First-principles data

PBE+D3(BJ) run on CaLaCu4Ge4 (C2/m), neutral La interstitial, 30-atom cell finished: density of states within about 0.4 eV of the Fermi level = 0.274 states/eV per atom
PBE run on SnSi5Ge3C3 (Cm) finished: density of states within about 0.4 eV of the Fermi level = 0.098 states/eV per atom, energy of mixing from SnSi5Ge6 and SnSi5C6 in the Cm structure = 307.6 meV/atom